| crystal | space group | system | functional | result |
|---|---|---|---|---|
| La₂SiO₅ | C2/c, No. 15 | fluorine on the oxygen site, at (0, 0.25, 0.25) on a 4e lattice site | r2SCAN with HSE06 band edges | unpaired electron count at charge +1 0.00; unpaired electron count at charge 0 1 |
| Ca₃MnN₃ | Cmcm, No. 63 | - | r2SCAN | magnetization M 0.00 μ_B/atom |